Computed values

CaZnF₅ [C2/c, #15], fixed SrZnF₅ cell | GGA-PBEsol | frequency of the lowest Γ-point optical mode (negative values denote imaginary frequencies): 76.39 cm-1